Calculated properties

1. Ga$_2$O$_3$ in the amorphous state, Ga atom (neighbours O at 1.85, 1.86 and 1.87 Å; H at 1.93 Å; nearest metal Ga at 2.71 Å; 1.65 Å from the defect) at an O vacancy holding one H (charge 0; as H on metal; the missing O was bonded to 3 Ga; nearest metals Ga at 1.6 Å, Ga at 1.8 Å, Ga at 2.0 Å, Ga at 3.2 Å and Ga at 3.4 Å): LAK on r²SCAN geometries (remark: not checked against measurements; a learned potential made the glass; the isotropic part lacks core polarization; this form is never the stable one in HSE06) isotropic ⁶⁹Ga hyperfine coupling 1211 MHz, principal ⁶⁹Ga hyperfine value (smallest in size) 1162 MHz, principal ⁶⁹Ga hyperfine value (middle in size) 1166 MHz, principal ⁶⁹Ga hyperfine value (largest in size) 1304 MHz
2. amorphous Ga-Zn-O with Ga:Zn = 2:1, Ga atom (neighbours O at 1.79, 1.89, 1.89 and 1.89 Å; nearest metal Ga at 2.84 Å; 4.25 Å from the defect) at an O vacancy (charge +1; the missing O was bonded to 3 Ga; nearest metals Ga at 1.8 Å, Ga at 1.9 Å, Ga at 2.7 Å, Ga at 3.4 Å and Zn at 3.4 Å): LAK on r²SCAN geometries (remark: not checked against measurements; a learned potential made the glass; the isotropic part lacks core polarization; this form is never the stable one in HSE06) isotropic ⁶⁹Ga hyperfine coupling 86.0 MHz, principal ⁶⁹Ga hyperfine value (smallest in size) 83.0 MHz, principal ⁶⁹Ga hyperfine value (middle in size) 84.0 MHz, principal ⁶⁹Ga hyperfine value (largest in size) 92.0 MHz
3. non-crystalline InGaZnO$_4$ formed by cooling at 3 kelvin per picosecond, Ga atom (neighbours O at 1.85, 1.87 and 1.87 Å; nearest metal Ga at 3.15 Å; 1.87 Å from the defect) with the most spin in its sphere at an O vacancy (charge +1; the missing O was bonded to 1 In, 1 Ga and 1 Zn; nearest metals Ga at 1.9 Å, In at 2.1 Å, Zn at 2.2 Å, Ga at 3.6 Å and Ga at 3.7 Å): LAK on r²SCAN geometries (remark: not checked against measurements; a learned potential made the glass; the isotropic part lacks core polarization; this form is never the stable one in HSE06) isotropic ⁶⁹Ga hyperfine coupling 2531 MHz, principal ⁶⁹Ga hyperfine value (smallest in size) 2457 MHz, principal ⁶⁹Ga hyperfine value (middle in size) 2458 MHz, principal ⁶⁹Ga hyperfine value (largest in size) 2678 MHz
4. amorphous Ga-Zn-O with Ga:Zn = 5:1, Ga atom (neighbours O at 1.91, 1.95, 2.03 and 2.16 Å; nearest metal Ga at 2.86 Å; 2.02 Å from the defect) with the most spin in its sphere at an O vacancy (charge +1; the missing O was bonded to 2 Ga and 2 Zn; nearest metals Ga at 2.0 Å, Ga at 2.1 Å, Zn at 2.5 Å, Zn at 2.7 Å and Ga at 3.1 Å): LAK on r²SCAN geometries (remark: not checked against measurements; a learned potential made the glass; the isotropic part lacks core polarization; this form is never the stable one in HSE06) isotropic ⁶⁹Ga hyperfine coupling 4201 MHz, principal ⁶⁹Ga hyperfine value (smallest in size) 4144 MHz, principal ⁶⁹Ga hyperfine value (middle in size) 4153 MHz, principal ⁶⁹Ga hyperfine value (largest in size) 4305 MHz